Simulation summary

crystal, case, functional, remark, F-S separation at the saddle point (bond broken in the reaction) [Å], ν_imag of the transition state (lower bound) [cm^-1]
bare (110) facet of InAs, "etch step SF4(g) → 2 F (each on 1 In) + SF2 (on 1 As) (SF4 breaking its S-F bond), 1.57 nm^2 surface supercell", r2SCAN+rVV10, the saddle may be that of another motion, 2.15, 75